DFT results

[r2SCAN+rVV10] hydroxylated α-cristobalite SiO2(101) (single silanols, 4.9 OH/nm²), band of the rock of CH3 bonded to N (the 3rd highest in wavenumber of 3 such; 4 modes per cell) at the reacting site before the step O-Hf(C5H5)(NMe2)2* → O-HfH(C5H5)(NMe2)* + MeN=CH2 (earlier: HfCp(NMe2)3 binds at O-H and loses NMe2 as HNMe2), cell area 1.6 nm² (remark: such values missed their lab check in r2SCAN+rVV10): harmonic wavenumber of the band's lowest mode = 1070 cm-1, harmonic wavenumber of the band's highest mode = 1104 cm-1, harmonic wavenumber (as seen by a field normal to the surface) = 1081 cm-1, harmonic wavenumber (as seen by a field parallel to the surface) = 1076 cm-1